Relaxed structures from a DFT study of P on As's site at the perfect screw dislocation in GaAs (F-43m)

They can include metastable forms and reference structures, such as a clean host or a free molecule. Learned potentials proposed many of the starting structures, and made any amorphous part.

The defect in the dipole's cell (As287Ga288P, charge -1, net moment 1 μB), relaxed in r2SCAN:
576
Lattice="21.2493 -19.6576 2.0034 20.655 19.6576 -2.0062 0 0 16.0337" pbc="T T T"
Ga 30.107 10.228 -0.97
As 13.843 9.348 -0.751
As 27.777 9.46 -0.756
Ga 13.84 6.895 -0.68
As 25.47 6.176 -0.564
Ga 16.155 10.187 -0.599
Ga 23.126 10.26 -0.568
As 16.151 12.643 -0.566
Ga 25.43 13.56 -0.593
As 18.512 6.124 -0.506
Ga 20.824 6.964 -0.488
As 20.812 9.419 -0.53
As 23.115 12.717 -0.506
Ga 18.461 13.478 -0.472
Ga 18.542 3.671 -0.362
As 18.439 15.931 -0.325
Ga 20.736 16.786 -0.294
Ga 40.707 0.399 0.018
As 20.648 19.235 -0.035
Ga 5.785 0.485 0.113
As 25.704 -3.654 0.38
Ga 14.121 -2.955 0.38
Ga 30.037 0.519 0.428
As 5.685 2.925 0.384
Ga 35.97 3.606 0.44
Ga 28.02 -2.802 0.457
As 33.685 2.714 0.622
Ga 8.001 3.699 0.619
As 11.852 -3.883 0.693
As 8.008 6.165 0.731
As 30.408 -6.935 0.831
Ga 11.81 -6.299 0.773
Ga 31.288 6.948 0.907
As 10.336 9.404 0.978
As 31.292 9.409 0.985
As 9.459 -6.972 1.12
Ga 10.329 6.944 1.06
Ga 32.72 -6.138 1.201
As 28.941 6.253 1.22
Ga 12.669 10.174 1.209
As 32.708 -3.665 1.28
As 12.727 2.785 1.328
Ga 28.96 3.828 1.294
Ga 26.616 10.281 1.29
As 15.019 6.09 1.37
Ga 24.306 6.995 1.447
As 17.325 9.38 1.422
As 24.297 9.453 1.42
As 26.616 12.743 1.363
Ga 14.985 13.447 1.434
Ga 7.04 -2.767 1.528
Ga 15.032 3.633 1.518
As 21.992 6.155 1.524
Ga 17.333 6.924 1.474
Ga 19.639 10.217 1.475
As 19.627 12.672 1.525
Ga 21.935 13.515 1.522
As 4.739 -3.638 1.585
Ga 35.035 -2.927 1.596
As 26.668 2.905 1.582
As 10.71 -0.567 1.659
As 19.711 2.851 1.679
Ga 22.016 3.698 1.663
As 21.9 15.968 1.68
As 34.936 -0.485 1.943
Ga 12.945 0.37 1.916
Ga 26.612 0.433 1.894
As 17.502 -0.453 2.02
As 24.34 -0.396 1.981
Ga 2.272 0.439 2.002
Ga 19.795 0.403 1.963
Ga 37.239 0.369 2.027
As 6.955 -0.332 2.095
As 20 -16.808 2.295
Ga 22.302 -15.954 2.308
As 22.198 -3.691 2.283
Ga 17.57 -2.905 2.271
Ga 24.501 -2.837 2.317
As 22.28 -13.5 2.444
As 19.922 -6.989 2.44
Ga 22.233 -6.144 2.441
As 15.269 -3.752 2.402
As 37.172 2.814 2.393
Ga 4.529 3.732 2.406
Ga 17.622 -12.746 2.494
Ga 24.592 -12.66 2.516
As 17.619 -10.287 2.544
As 24.593 -10.202 2.544
Ga 19.931 -9.445 2.491
Ga 15.279 -6.207 2.538
As 15.31 -13.585 2.597
As 26.912 -6.9 2.6
As 29.269 -3.618 2.6
Ga 10.611 -2.914 2.612
Ga 26.906 -9.355 2.675
As 9.174 3.014 2.721
Ga 32.484 3.632 2.743
Ga 12.965 -9.479 2.761
As 12.969 -7.028 2.774
Ga 29.244 -6.085 2.776
As 32.476 6.101 2.841
Ga 29.997 0.63 2.973
Ga 30.112 10.247 3.04
Ga 9.073 0.609 3.067
As 11.523 6.109 3.133
As 33.924 -7.036 3.198
Ga 8.289 -6.1 3.189
Ga 11.523 3.642 3.228
Ga 31.574 -2.9 3.334
As 30.127 3.037 3.272
Ga 13.844 6.913 3.333
Ga 27.778 7.019 3.272
As 13.837 9.37 3.262
As 27.781 9.473 3.269
As 8.314 -3.628 3.362
As 25.467 6.188 3.447
Ga 16.156 10.187 3.413
Ga 23.123 10.253 3.441
As 16.15 12.641 3.45
Ga 25.426 13.55 3.408
As 18.504 6.114 3.503
Ga 20.818 6.956 3.519
As 20.809 9.412 3.478
As 23.113 12.709 3.5
Ga 18.46 13.481 3.539
As 36.228 -3.76 3.577
Ga 3.543 -2.832 3.649
As 16.218 2.811 3.583
Ga 18.53 3.657 3.648
Ga 25.489 3.731 3.565
Ga 38.525 -2.908 3.701
As 23.183 2.889 3.687
As 18.433 15.935 3.689
Ga 20.73 16.79 3.72
As 27.885 -0.331 3.899
As 38.469 -0.458 3.965
As 3.382 -0.393 3.989
As 20.952 -0.424 3.993
Ga 16.264 0.372 3.964
Ga 23.228 0.439 3.962
Ga 40.754 0.401 4.011
As 20.644 19.238 4.001
As 13.936 -0.482 4.067
Ga 5.649 0.441 4.075
Ga 33.896 0.362 4.066
As 23.476 -16.77 4.288
Ga 18.822 -16 4.334
As 18.736 -3.728 4.29
Ga 21.036 -2.874 4.258
As 31.657 -0.565 4.314
Ga 18.76 -6.181 4.438
As 25.693 -3.637 4.385
Ga 14.078 -2.926 4.388
Ga 27.999 -2.767 4.443
As 5.707 2.909 4.394
As 18.8 -13.542 4.477
As 25.759 -13.472 4.527
Ga 21.111 -12.698 4.459
As 21.104 -10.241 4.497
Ga 23.419 -9.398 4.532
As 16.452 -7.023 4.528
As 23.411 -6.941 4.471
Ga 35.984 3.627 4.461
Ga 14.143 -12.765 4.645
Ga 16.456 -9.478 4.565
Ga 25.727 -6.095 4.559
Ga 28.073 -12.651 4.696
As 14.145 -10.311 4.715
As 28.076 -10.199 4.702
As 11.744 -3.662 4.679
As 33.681 2.781 4.65
Ga 7.995 3.835 4.679
As 30.413 -6.965 4.844
Ga 11.759 -6.147 4.774
As 7.986 6.256 4.755
Ga 30.404 -9.418 4.93
Ga 31.282 6.937 4.91
As 10.34 9.412 4.988
As 31.288 9.401 4.988
As 9.451 -6.945 5.137
Ga 10.333 6.957 5.066
Ga 32.766 -6.291 5.192
As 28.952 6.187 5.239
Ga 12.67 10.177 5.244
As 32.806 -3.876 5.259
Ga 28.948 3.728 5.349
Ga 26.604 10.292 5.3
As 12.72 2.736 5.368
As 15.013 6.073 5.38
As 17.324 9.375 5.433
As 24.292 9.45 5.431
As 26.599 12.744 5.377
Ga 7.059 -2.809 5.503
Ga 15.029 3.609 5.537
As 21.987 6.156 5.533
Ga 17.329 6.917 5.485
Ga 24.299 6.992 5.459
Ga 19.64 10.215 5.484
As 19.631 12.672 5.533
Ga 14.985 13.444 5.452
Ga 21.942 13.518 5.53
As 4.745 -3.654 5.586
Ga 35.075 -2.957 5.594
As 26.638 2.925 5.587
Ga 9.036 0.557 5.674
As 19.71 2.851 5.685
Ga 22.014 3.702 5.67
As 21.912 15.974 5.686
Ga 19.778 0.401 5.944
Ga 26.709 0.48 5.864
As 17.496 -0.461 5.969
As 35.129 -0.509 5.953
As 6.827 -0.387 6.027
As 24.411 -0.38 5.984
Ga 37.372 0.37 6.026
Ga 12.85 0.33 6.131
Ga 2.279 0.439 6.054
As 20.007 -16.809 6.301
Ga 22.307 -15.96 6.313
As 22.206 -3.683 6.298
Ga 17.561 -2.909 6.267
Ga 24.509 -2.823 6.334
As 15.261 -3.761 6.383
As 37.193 2.807 6.396
Ga 4.528 3.731 6.39
As 22.285 -13.504 6.452
Ga 17.627 -12.736 6.506
Ga 24.596 -12.662 6.526
Ga 19.935 -9.439 6.503
As 19.926 -6.983 6.454
Ga 15.276 -6.215 6.534
Ga 22.238 -6.138 6.453
As 15.315 -13.57 6.615
As 17.622 -10.278 6.558
As 24.588 -10.208 6.552
As 26.9 -6.927 6.602
As 29.225 -3.654 6.579
Ga 12.96 -9.483 6.735
Ga 26.907 -9.383 6.677
As 12.959 -7.027 6.721
As 9.168 2.872 6.653
Ga 29.223 -6.109 6.774
Ga 10.609 -3.014 6.826
Ga 32.433 3.634 6.786
As 31.644 -0.587 6.909
As 32.459 6.102 6.855
Ga 30.108 10.231 7.049
Ga 31.567 -3.016 7.147
As 10.694 -0.588 7.083
As 11.507 6.105 7.138
Ga 8.268 -6.107 7.211
Ga 11.479 3.643 7.204
As 33.922 -7.036 7.254
As 30.112 2.891 7.313
Ga 13.84 6.893 7.341
Ga 27.77 7.029 7.256
As 13.842 9.346 7.272
As 27.774 9.474 7.266
As 8.271 -3.649 7.403
Ga 16.155 10.184 7.424
Ga 25.43 13.559 7.427
As 18.513 6.123 7.514
As 25.465 6.183 7.455
Ga 20.824 6.963 7.532
As 20.812 9.419 7.49
Ga 23.126 10.26 7.452
As 16.151 12.639 7.464
As 23.115 12.717 7.513
Ga 18.461 13.476 7.547
As 36.222 -3.763 7.605
As 16.243 2.816 7.601
Ga 25.485 3.726 7.602
Ga 38.517 -2.911 7.719
Ga 3.559 -2.825 7.653
As 23.177 2.888 7.695
Ga 18.543 3.671 7.658
As 18.437 15.928 7.696
Ga 20.734 16.784 7.726
As 27.76 -0.397 7.942
Ga 33.794 0.312 7.891
Ga 23.221 0.437 7.945
As 38.454 -0.465 8.021
As 3.482 -0.381 8.011
As 20.926 -0.42 7.991
Ga 16.428 0.38 7.971
Ga 40.73 0.399 8.045
As 20.648 19.233 7.999
As 14.186 -0.504 8.056
Ga 5.785 0.484 8.133
As 23.472 -16.768 8.303
Ga 18.834 -15.994 8.342
As 18.722 -3.721 8.297
Ga 21.024 -2.869 8.264
Ga 29.961 0.576 8.251
Ga 18.751 -6.177 8.447
As 25.694 -3.657 8.394
Ga 14.122 -2.954 8.398
As 5.686 2.925 8.403
As 18.806 -13.54 8.484
As 25.762 -13.471 8.539
Ga 21.115 -12.698 8.465
As 21.106 -10.243 8.505
Ga 23.419 -9.402 8.542
As 16.439 -7.016 8.538
As 23.409 -6.949 8.481
Ga 28.01 -2.816 8.479
Ga 35.971 3.599 8.456
Ga 16.445 -9.474 8.576
Ga 25.724 -6.11 8.566
As 33.665 2.727 8.629
Ga 8.001 3.7 8.637
Ga 14.128 -12.752 8.658
Ga 28.07 -12.629 8.741
As 14.124 -10.286 8.723
As 28.075 -10.182 8.727
As 11.853 -3.881 8.71
As 8.008 6.166 8.749
As 30.405 -6.95 8.847
Ga 11.811 -6.297 8.791
Ga 30.409 -9.409 8.942
Ga 31.29 6.946 8.93
As 10.336 9.407 8.998
As 31.292 9.407 9.003
As 9.46 -6.969 9.138
Ga 10.329 6.947 9.078
Ga 32.722 -6.166 9.197
As 28.94 6.255 9.233
Ga 12.666 10.186 9.229
As 32.719 -3.703 9.258
As 12.727 2.786 9.347
Ga 28.957 3.832 9.311
Ga 26.617 10.281 9.315
As 15.018 6.092 9.391
As 17.325 9.38 9.444
As 24.298 9.454 9.441
As 26.616 12.743 9.384
Ga 7.04 -2.767 9.547
Ga 15.031 3.635 9.537
As 21.993 6.155 9.544
Ga 17.333 6.924 9.494
Ga 24.306 6.997 9.469
Ga 19.638 10.218 9.494
As 19.625 12.672 9.546
Ga 14.974 13.466 9.454
Ga 21.934 13.515 9.542
As 4.739 -3.639 9.604
Ga 35.036 -2.927 9.597
As 26.667 2.903 9.591
As 10.71 -0.566 9.677
As 19.713 2.85 9.699
Ga 22.018 3.698 9.686
As 21.898 15.967 9.7
Ga 12.945 0.371 9.934
Ga 26.617 0.431 9.915
As 17.503 -0.453 10.041
As 34.897 -0.491 9.951
As 24.343 -0.396 9.996
Ga 2.271 0.438 10.028
Ga 19.797 0.403 9.99
Ga 37.211 0.361 10.024
As 6.956 -0.331 10.115
As 20.004 -16.808 10.315
Ga 22.305 -15.954 10.327
As 22.199 -3.691 10.301
Ga 17.571 -2.905 10.29
Ga 24.503 -2.836 10.338
As 15.269 -3.753 10.42
As 37.159 2.805 10.412
Ga 4.53 3.733 10.425
As 22.281 -13.5 10.463
Ga 17.62 -12.748 10.511
Ga 24.592 -12.661 10.534
Ga 19.931 -9.446 10.509
As 19.922 -6.989 10.457
Ga 22.232 -6.144 10.46
As 15.306 -13.59 10.612
As 17.617 -10.288 10.561
As 24.591 -10.204 10.562
As 26.91 -6.906 10.615
Ga 15.279 -6.207 10.556
As 29.268 -3.632 10.598
Ga 10.611 -2.913 10.63
Ga 26.904 -9.358 10.692
As 9.174 3.015 10.738
Ga 12.965 -9.48 10.779
As 12.969 -7.029 10.791
Ga 29.239 -6.089 10.789
Ga 30.084 0.593 10.797
Ga 32.476 3.616 10.776
As 32.478 6.088 10.86
Ga 9.074 0.61 11.085
Ga 30.114 10.242 11.06
As 33.916 -7.022 11.219
Ga 8.29 -6.101 11.208
Ga 11.523 3.645 11.245
As 11.523 6.112 11.151
Ga 31.582 -2.876 11.267
As 30.131 2.988 11.255
Ga 27.788 7.002 11.298
As 13.832 9.382 11.283
As 27.785 9.461 11.29
As 8.315 -3.629 11.38
Ga 13.842 6.922 11.352
Ga 16.152 10.196 11.43
Ga 25.426 13.55 11.427
As 18.505 6.113 11.521
As 25.471 6.183 11.466
Ga 20.818 6.957 11.537
As 20.809 9.413 11.496
Ga 23.123 10.252 11.46
As 16.142 12.652 11.467
As 23.113 12.709 11.518
As 36.206 -3.737 11.604
As 16.219 2.811 11.601
Ga 25.501 3.726 11.583
Ga 18.453 13.487 11.556
Ga 38.508 -2.905 11.714
Ga 3.541 -2.833 11.668
As 23.193 2.886 11.707
Ga 18.531 3.657 11.667
As 18.421 15.941 11.705
Ga 20.721 16.79 11.737
As 27.952 -0.319 11.872
As 38.423 -0.458 11.985
As 3.383 -0.393 12.011
As 20.967 -0.423 12.015
Ga 16.264 0.371 11.983
Ga 23.251 0.435 11.988
Ga 40.719 0.398 12.033
As 20.63 19.239 12.014
As 13.935 -0.482 12.085
Ga 33.855 0.3 12.121
Ga 5.65 0.442 12.094
As 31.618 -0.616 12.191
As 23.476 -16.77 12.308
Ga 18.812 -16.005 12.349
As 18.739 -3.728 12.308
Ga 21.04 -2.873 12.277
As 25.709 -3.632 12.398
Ga 14.078 -2.927 12.405
Ga 28.02 -2.751 12.445
As 5.708 2.91 12.412
As 18.796 -13.546 12.494
As 25.761 -13.47 12.545
Ga 21.108 -12.699 12.476
As 21.104 -10.241 12.515
Ga 23.419 -9.397 12.549
As 16.452 -7.024 12.546
As 23.414 -6.939 12.488
Ga 18.761 -6.182 12.456
Ga 35.959 3.614 12.484
Ga 16.455 -9.48 12.583
Ga 25.731 -6.09 12.574
Ga 14.141 -12.77 12.664
Ga 28.075 -12.645 12.714
As 14.144 -10.315 12.732
As 28.08 -10.192 12.719
As 11.744 -3.663 12.696
As 33.666 2.744 12.678
Ga 7.996 3.838 12.696
Ga 11.759 -6.149 12.792
As 7.987 6.26 12.772
Ga 30.406 -9.401 12.947
As 30.42 -6.946 12.86
Ga 31.287 6.925 12.931
As 10.339 9.423 13.005
As 31.289 9.391 13.005
Ga 10.333 6.965 13.083
As 9.451 -6.949 13.155
Ga 32.769 -6.236 13.213
As 32.79 -3.819 13.264
As 28.968 6.141 13.255
Ga 12.665 10.199 13.263
Ga 26.606 10.287 13.317
As 12.72 2.736 13.384
Ga 28.98 3.664 13.379
As 15.013 6.075 13.394
As 17.324 9.377 13.446
As 24.294 9.447 13.448
As 26.6 12.74 13.393
Ga 7.059 -2.809 13.52
As 21.989 6.155 13.55
Ga 17.329 6.918 13.5
Ga 24.302 6.988 13.477
Ga 19.638 10.218 13.499
As 19.629 12.675 13.547
Ga 14.974 13.468 13.464
Ga 21.941 13.52 13.545
As 4.745 -3.654 13.603
Ga 35.051 -2.876 13.619
As 26.653 2.915 13.605
Ga 15.029 3.61 13.552
Ga 9.038 0.558 13.691
As 19.713 2.85 13.702
Ga 22.019 3.7 13.686
As 21.91 15.975 13.699
Ga 26.785 0.472 13.87
As 17.499 -0.462 13.986
P 35.077 -0.501 13.972
As 6.83 -0.388 14.044
As 24.463 -0.379 14.003
Ga 37.263 0.335 14.038
Ga 19.783 0.4 13.961
Ga 12.849 0.33 14.148
Ga 2.269 0.439 14.069
As 19.997 -16.812 14.317
Ga 22.299 -15.962 14.33
As 22.216 -3.681 14.315
Ga 17.562 -2.91 14.283
Ga 24.524 -2.822 14.348
As 15.262 -3.762 14.4
As 37.17 2.786 14.413
Ga 4.526 3.732 14.406
As 22.283 -13.505 14.468
Ga 17.62 -12.743 14.524
Ga 24.594 -12.66 14.542
Ga 19.933 -9.44 14.52
As 19.928 -6.983 14.471
Ga 22.241 -6.137 14.47
As 15.308 -13.58 14.634
As 17.621 -10.283 14.575
As 24.591 -10.205 14.568
As 26.909 -6.917 14.618
Ga 15.276 -6.217 14.551
As 29.244 -3.625 14.593
Ga 26.91 -9.375 14.693
As 12.959 -7.031 14.738
As 9.169 2.872 14.669
Ga 12.959 -9.487 14.753
Ga 29.23 -6.081 14.787
Ga 10.609 -3.015 14.843
Ga 32.431 3.61 14.821
As 32.46 6.086 14.876
As 10.694 -0.589 15.099
As 31.681 -0.521 15.059
Ga 8.268 -6.109 15.227
Ga 31.582 -2.933 15.179
Ga 11.479 3.644 15.219
As 11.508 6.106 15.152
As 33.911 -7.007 15.277
Ga 27.78 7.01 15.264
As 8.271 -3.651 15.419
As 30.126 2.834 15.376
As 36.205 -3.736 15.615
As 16.242 2.815 15.615
Ga 25.493 3.718 15.617
Ga 38.506 -2.904 15.741
Ga 3.557 -2.824 15.667
As 23.182 2.886 15.71
Ga 33.815 0.272 15.927
As 38.422 -0.459 16.024
As 3.481 -0.38 16.022
As 20.939 -0.419 16.004
As 27.817 -0.381 15.994
Ga 16.427 0.379 15.984
Ga 23.24 0.434 15.952
As 14.185 -0.505 16.071
As 23.469 -16.767 16.318
As 18.724 -3.721 16.312
Ga 21.028 -2.868 16.278
Ga 18.814 -16.009 16.358
As 18.799 -13.551 16.501
Ga 21.108 -12.704 16.481
As 21.105 -10.247 16.522
As 23.412 -6.948 16.497
Ga 18.752 -6.177 16.463
As 25.763 -13.47 16.555
Ga 16.444 -9.476 16.592
Ga 23.418 -9.403 16.558
As 16.44 -7.017 16.555
Ga 25.728 -6.106 16.582
Ga 14.125 -12.757 16.677
As 14.123 -10.29 16.741
As 28.077 -10.176 16.744
Ga 28.07 -12.625 16.757
Ga 30.41 -9.398 16.959
